DFT results

AuSrSe2 (#12) was studied in HSE06 hybrid DFT, where its theoretical band gap equals 1.17 eV.

BaTa4S6 (P4/mmm) was studied in HSEsol, where its theoretical band gap equals 0.00 eV.

Within DFT (PBEsol), Be2Cd5STe6 (#8) is found to have a theoretical band gap of 0.93 eV.

Within HLE16, C18H16O4S2 (P21/c) is found to have a theoretical band gap of 2.86 eV.

Zr6N (P-31m) (+1% uniaxial strain along [11-20], other dimensions held) was studied in r2SCAN meta-GGA, where its theoretical band gap equals 0.00 eV.

C10H6Br2N2O4 (#2) (under 2 GPa) was studied in HSE06+D3, where its theoretical band gap equals 2.30 eV.

Within vdW-DF, Zr2STe3 (Pm) (on the lattice of Ti2STe3) is found to have a theoretical band gap of 0.00 eV.

Sn2Hg2AsSb3 (#5) was studied in DFT-LDA, where its theoretical band gap equals 0.00 eV.